A substitutional Be impurity in hcp Co (space group P6$_3$/mmc) was studied in RPBE (remark: this method missed its lab check), where its ΔE^f (hydrostatic, ΔV/V$_0$ = -1.5%) equals -57 meV, its ΔE^f (hydrostatic, ΔV/V$_0$ = +1.5%) equals 53 meV, its ΔE$_f$ at -2% biaxial strain in the (001) plane equals -141 meV, its ΔE$_f$ at +2% biaxial strain in the (001) plane equals 86 meV, its change in defect formation energy at -1% strain under uniaxial stress along [100] equals -20 meV and its change in defect formation energy at +1% strain under uniaxial stress along [100] equals 13 meV.
Within r²SCAN on r²SCAN+rVV10 geometries, an O atom (in ClMoO2; bonded to Mo, and to La of the surface; accepting an H bond from O) of the adsorbed product of the step O-H* + MoO2Cl2 → O-MoO2Cl* + HCl on (0001) face of hexagonal-phase La$_2$O$_3$ after hydroxylation, with OH at an areal density of 10.0 nm⁻² (adsorbed at an areal density of 0.83/nm²) (remark: one of several forms of this termination; the surface is metastable, as it has a lower form; the product may have lower forms) is found to have a ground-state Bader charge of O of -0.98 e.
SiH$_4$ adsorbed on the (010) surface of ScSi with mixed Sc/Si termination (lattice parameters c < a < b) was studied in rev-vdW-DF2 (remark: this method missed its lab check), where its E$_{ads}$ (negative if bound) equals -1.08 eV.
the gas-phase dissociative electron attachment e⁻ + AlH2Me → AlH2 + CH3⁻ was studied in ωB97M-V//ωB97X-D3(BJ) (remark: not checked against measurements), where its reaction threshold energy from thermochemistry at 0 K equals 3.54 eV.
Within r²SCAN+rVV10, wurtzite Al$_{0.83}$Sc$_{0.17}$N doped with 12.5% La on the cation sites (stress-free, single Al$_{34}$Sc$_8$La$_6$N$_{48}$ special quasirandom structure, lowest-barrier path found without constraints for polarization reversal in 48 formula units) (remark: not checked against measurements) is found to have a ΔE$_{sw}$ (switching barrier) of 24.2 meV per formula unit.
The reaction [C4H9O3P]H* + MoCl5 → [C4H9O3P]MoCl4* + HCl at a full inhibitor layer of butylphosphonic acid (bound by BuPO3H2 + OH* → PC4H10O3* + H2O; 3.4 per nm²), less one molecule per cell, on OH-terminated amorphous TiO$_2$ (4.1 OH nm⁻²) (1.46 nm² supercell, gas pressure 10 Pa) was studied in transition-state theory on r²SCAN+rVV10 (remark: not checked against measurements; from a constrained structure, not a true saddle; one patch of a glass that a learned potential made; the products lie above the transition state; the reference layer relaxed to a lower form; with estimated vibrations), where its base-10 logarithm of the per-site net rate in s⁻¹ at 250 °C, assuming no competing reactions equals 3.6, its base-10 logarithm of the per-site net rate in s⁻¹ at 400 °C, assuming no competing reactions equals 2.5 and its base-10 logarithm of the per-site net rate in s⁻¹ at 550 °C, assuming no competing reactions equals 1.8.
An O atom (bonded to C, and to 2 Hf of the surface) of intact adsorbed butanal on amorphous HfO$_2$ with a surface OH density of 6.7 nm⁻² (adsorbed at an areal density of 0.84/nm²) was studied in HSE06 ΔSCF on r²SCAN+rVV10 geometries (remark: its lab check passed, but had no case like this; one small patch, and a learned potential made the glass; a bond of the surface opens), where its E$_B$(O 1s) (adsorbate-free surface E$_{vac}$ = 0, calibrated to one experimental line) equals 535.89 eV and its ΔE$_B$(O 1s) relative to the substrate line equals 1.54 eV.
The intrinsic-type stacking fault on the (111) plane of cubic Ir (space group Fm$\bar{3}$m) (ε$_⊥$ = −3% (tension positive), energies as enthalpies at the resulting constant normal stress) was studied in RPBE on r²SCAN geometries (remark: not checked against measurements), where its planar fault energy equals 353 mJ/m².
Within LAK on r²SCAN geometries, GaAs (F-43m) with Be on 1.56% of the Ga sites (3.4×10²⁰ cm⁻³) (periodic array of neutral dopants, at the undoped r2SCAN lattice, no spin-orbit coupling) (remark: not checked against measurements) is found to have a doping-induced valence band edge shift (aligned at the host cores) of 0.031 eV, a spectral weight retained by the valence band edge of 99 %, a Be share of the VB edge of 0.4 %, a ΔE$_C$ on doping (host-core aligned) of 0.033 eV, a Bloch character retained by the conduction band edge of 99 % and a Be character at the bottom of the conduction band of 0.2 %.
An O atom (neighbours Zn at 2.07 Å (which has 4 O), In at 2.13 Å (5 O), In at 2.14 Å (5 O), In at 2.14 Å (5 O); 2.26 Å from the defect) at an O vacancy (charge +2; the missing O was bonded to 4 In; nearest metals In at 2.3 Å, In at 2.3 Å, In at 2.3 Å, In at 2.5 Å and In at 3.3 Å) in a-In-Zn-O (cation ratio In:Zn = 1:1) was studied in LAK with a full core hole on r²SCAN geometries (remark: such values missed their lab check; a learned potential made the glass; the structure isn't a minimum in HSE06; includes a lasting rearrangement of the glass), where its oxygen K-edge absorption threshold shift ΔE relative to the same atom in the absence of the defect equals -0.17 eV and its O K-edge XANES centroid shift (same atom, with defect minus without) equals -0.08 eV.
magnesium adatom on free-standing monolayer hexagonal BN was studied in r²SCAN+rVV10 + spin-orbit coupling (remark: such values missed their lab check), where its (+1/0) donor level above the valence band equals 0.88 eV and its defect level ε(+1/0) with respect to the vacuum level equals -5.16 eV.
An O atom (bonded to 3 In and 1 Zn; 3.02 Å from the defect) at an O vacancy holding two H (charge 0; as two H on metals; the missing O was bonded to 2 In and 1 Ga; nearest metals In at 1.8 Å, Ga at 2.1 Å, In at 2.4 Å, Ga at 3.1 Å and Zn at 3.4 Å) in a-InGaZnO (In:Ga:Zn = 3:1:2) was studied in LAK on r²SCAN geometries (remark: such values missed their lab check; a learned potential made the glass; includes a lasting rearrangement of the glass), where its C_Q(¹⁷O) equals -2.36 MHz.
Within PBEsol ΔSCF on r²SCAN+rVV10 geometries, a Si atom (bonded to N and 3 C; one of 2 alike) of intact adsorbed SiMe3(NHSiMe3) on (2×2)-O_hcp/Ru(0001) at θ_O = 0.25 (adsorbed at an areal density of 0.99/nm²) (remark: its lab check passed, but had no case like this; the hole is probably overscreened in this small cell) is found to have a Si 2p3/2 binding energy (referenced to the Fermi level, calibrated to one measured line) of 100.43 eV.
An O atom (bonded to 4 In; 3.13 Å from the defect) at an O vacancy (charge +2; the missing O was bonded to 2 In and 1 Zn; nearest metals In at 2.2 Å, Zn at 2.4 Å, In at 2.4 Å, In at 3.1 Å and Zn at 3.2 Å) in a-InGaZnO (In:Ga:Zn = 2:1:1) was studied in LAK on r²SCAN geometries (remark: such values missed their lab check; a learned potential made the glass), where its C_Q(¹⁷O) equals -1.84 MHz.
an isolated pair of neutral W and Pt atoms (lowest electronic state found) was studied in scalar-relativistic r²SCAN, where its relative energy E$_{rel}$ of the second-lowest vs. the lowest electronic configuration found at 0.45 Å equals 0.02 eV, its relative energy E$_{rel}$ of the second-lowest vs. the lowest electronic configuration found at 0.5 Å equals 0.43 eV, its relative energy E$_{rel}$ of the second-lowest vs. the lowest electronic configuration found at 0.6 Å equals 0.43 eV, its relative energy E$_{rel}$ of the second-lowest vs. the lowest electronic configuration found at 0.7 Å equals 0.07 eV, its relative energy E$_{rel}$ of the second-lowest vs. the lowest electronic configuration found at 0.8 Å equals 0.41 eV and its relative energy E$_{rel}$ of the second-lowest vs. the lowest electronic configuration found at 0.9 Å equals 0.19 eV.
A Zn atom (bonded to 4 O; to 5 O without the defect; 2.11 Å from the defect) at an O vacancy (charge 0; the missing O was bonded to 1 Ga and 3 Zn; nearest metals Zn at 2.1 Å, Zn at 2.1 Å, Zn at 2.5 Å, Ga at 2.6 Å and Ga at 3.1 Å) in amorphous In-Ga-Zn oxide (In:Ga:Zn = 1:3:6) was studied in HSE06 on r²SCAN geometries (remark: such values missed their lab check; a learned potential made the glass), where its ⁶⁷Zn quadrupolar coupling constant C_Q equals 22.9 MHz.